crystal	space group	system	method	surface energy [J/m²]
TaCo3	R-3m	(0001) surface, ending in Ta over 3 Co	DFT (r2SCAN)	2.58
Mg2Ni3Si	R-3m	(10-11) surface, ending in half a plane of Ni over Mg	DFT (r2SCAN)	1.92
CaNi12B6	R-3m	(10-11) surface, ending in half a plane of Ca over 2 Ni	DFT (r2SCAN)	2.18
Sr2CaAg2Al7	R-3m	(01-12) surface, ending in AgAl2 over Sr	DFT (r2SCAN)	0.83
orthorhombic Ba3Al2Si2	Immm	(011) surface, terminated by a half layer of Ba, with Ba and Si beneath	DFT (r2SCAN)	0.78
fcc PdH	-	(100) surface, PdH-terminated, with PdH beneath	DFT (r2SCAN)	1.04
NaCl-type ThAs	-	(100) surface, ThAs-terminated, with ThAs beneath	r2SCAN+rVV10	1.05
ZrVF6	Fm-3m	(100) surface, ending in half a plane of F over ZrVF4, 2 F and ZrVF4	r2SCAN+U	0.46
rhombohedral Sr6YSc(BO3)6	R-3	(10-11) surface, terminated by a half layer of ScO2, with O beneath	DFT (r2SCAN)	1.36
monoclinic Ge2MoO6	C2/c	(100) surface, terminated by a half layer of O, with Ge, a half layer of O and O beneath	r2SCAN+U	0.80
orthorhombic Sr3Ga4	Immm	(013) surface, Sr-terminated, with Ga beneath	DFT (r2SCAN)	0.74
orthorhombic Cu2ZnSnS4	Pmn2_1	(110) surface, S-terminated, with Zn beneath	DFT (r2SCAN)	0.34
monoclinic Y5BiTe5	C2/m	(001) surface, terminated by a half layer of Te, with YTe beneath	r2SCAN+rVV10	0.74
monoclinic Ca2P2Se6	P2_1/c	(010) surface, Se-terminated, with Se and CaP beneath	DFT (r2SCAN)	0.30
rhombohedral SrZr4Se8	R-3m	(0001) surface, terminated by a half layer of Sr, with 4 Se beneath	r2SCAN+rVV10	0.43
orthorhombic TiCoP	Pnma	(210) surface, P-terminated, with Ti beneath	DFT (r2SCAN)	2.12